Simulation summary

Calculations on MgZrIrGa in F-43m, #216 with DFT (LDA) yield a theoretical bandgap of 1.02 eV.